Simulation summary

BST50 (P4mm), (001)-plane biaxial strain: +3% | DFT (PBEsol) (remark: doubtful) | minimum first-shell coordination distance d_min of Sr 2.740 Å
Sr2HfRuO6 (C2/m) | DFT (r2SCAN) | minimum first-shell coordination distance d_min of Sr 2.573 Å | longest Sr bond length in the first coordination shell 3.130 Å
Sr3Ge2As4 (P2_1/c) | DFT (PBEsol) | minimum first-shell coordination distance d_min of Sr 3.094 Å | longest Sr bond length in the first coordination shell 3.657 Å
SrAl6ZrO12 (C2) | DFT (PBE) | minimum first-shell coordination distance d_min of Sr 2.389 Å | longest Sr bond length in the first coordination shell 2.389 Å
Sr3Zr2NbO9 (P-3m1), uniaxially strained by +0.75% along [11-20] | DFT (PBE) (remark: doubtful: the cells may differ in a second way, such as a distortion that only some of them made, so their differences needn't come from the stated change) | minimum first-shell coordination distance d_min of Sr 2.910 Å
SrHf5 (P2/m) | DFT (r2SCAN) | minimum first-shell coordination distance d_min of Sr 3.180 Å | longest Sr bond length in the first coordination shell 3.626 Å